First-principles data

Crystal  Space group  Case  Theory  Remark  Result
baddeleyite (zirconia)  -  v_Zr, N↑ − N↓ equivalent to 0 μB at q = -2 and 1 μB at q = -3, higher-lying local minimum at q = -2  HISS  one charge is never the lowest (negative U); a lower electronic state was found; from an extrapolated curve; such values missed their lab check  relaxation energy in charge state -3, from the equilibrium geometry of charge state -2 4.85 eV
hexagonal lanthanum oxide  #164  Al_La, total spin moment of 0 μB in the 0 charge state and 1 μB in the -1 charge state  HISS  depends on the cell's size; from an extrapolated curve; such values missed their lab check  relaxation energy in charge state -1, from the equilibrium geometry of charge state 0 0.94 eV; S (q = -1, from the q = 0 geometry) 28
wurtzite gallium nitride  #186  Sn_Ga-v_N complex, total spin moment of 0 μB in the +2 charge state and 1 μB in the +1 charge state  HISS  such values missed their lab check  relaxation energy in charge state +2, from the equilibrium geometry of charge state +1 0.75 eV; S (q = +2, from the q = +1 geometry) 24; ħΩ (charge +2, +2/+1 configuration coordinate) 27 meV; relaxation energy in charge state +1, from the equilibrium geometry of charge state +2 0.75 eV; S (q = +1, from the q = +2 geometry) 22; ħΩ (charge +1, +2/+1 configuration coordinate) 29 meV
baddeleyite-type hafnium oxide  -  C_i, N↑ − N↓ equivalent to 0 μB at q = 0 and 1 μB at q = -1, higher-lying local minimum at q = 0  DD-r2SCAN  a lower electronic state was found; one charge is never the lowest (negative U); such values missed their lab check  relaxation energy in charge state 0, from the equilibrium geometry of charge state -1 1.56 eV; S (q = 0, from the q = -1 geometry) 44; ħΩ (charge 0, 0/-1 configuration coordinate) 32 meV; relaxation energy in charge state -1, from the equilibrium geometry of charge state 0 1.50 eV; S (q = -1, from the q = 0 geometry) 39; ħΩ (charge -1, 0/-1 configuration coordinate) 35 meV
diamond-cubic Ge  Fd-3m  C on Ge's site next to a vacancy of Ge, net spin 0 μB at charge 0 and 1 μB at charge -1  HISS  the spin is unsure; may be a broken-symmetry spin state; such values missed their lab check  relaxation energy in charge state 0, from the equilibrium geometry of charge state -1 0.21 eV; S (q = 0, from the q = -1 geometry) 17; ħΩ (charge 0, 0/-1 configuration coordinate) 12 meV; relaxation energy in charge state -1, from the equilibrium geometry of charge state 0 0.09 eV; S (q = -1, from the q = 0 geometry) 6.7; ħΩ (charge -1, 0/-1 configuration coordinate) 14 meV
4H-silicon carbide  -  B_Si-v_Si complex, hexagonal–hexagonal Si site pair, spin magnetic moment 2 μB at charge -1 and 3 μB at charge -2, in a higher-lying local minimum at charge -1  HSE06  may be a broken-symmetry spin state; the spin is unsure; the pair isn't bound at some charges; such values missed their lab check  relaxation energy in charge state -1, from the equilibrium geometry of charge state -2 0.23 eV; S (q = -1, from the q = -2 geometry) 3.4; ħΩ (charge -1, -1/-2 configuration coordinate) 53 meV; relaxation energy in charge state -2, from the equilibrium geometry of charge state -1 0.23 eV; S (q = -2, from the q = -1 geometry) 3.4; ħΩ (charge -2, -1/-2 configuration coordinate) 53 meV
alpha-alumina  #167  Co_i, N↑ − N↓ equivalent to 2 μB at q = +3 and 3 μB at q = +2, higher-lying local minimum at q = +3  DD-r2SCAN  a lower electronic state was found; such values missed their lab check  relaxation energy in charge state +3, from the equilibrium geometry of charge state +2 1.44 eV; S (q = +3, from the q = +2 geometry) 18; ħΩ (charge +3, +3/+2 configuration coordinate) 74 meV; relaxation energy in charge state +2, from the equilibrium geometry of charge state +3 1.60 eV; S (q = +2, from the q = +3 geometry) 20; ħΩ (charge +2, +3/+2 configuration coordinate) 75 meV
diamond cubic silicon  #227  Be_i, N↑ − N↓ equivalent to 1 μB at q = +1 and 0 μB at q = 0, higher-lying local minimum at q = 0  r2SCAN  such values missed their lab check  relaxation energy in charge state +1, from the equilibrium geometry of charge state 0 0.04 eV; S (q = +1, from the q = 0 geometry) 1.4; ħΩ (charge +1, +1/0 configuration coordinate) 26 meV; relaxation energy in charge state 0, from the equilibrium geometry of charge state +1 0.03 eV; S (q = 0, from the q = +1 geometry) 1.3; ħΩ (charge 0, +1/0 configuration coordinate) 24 meV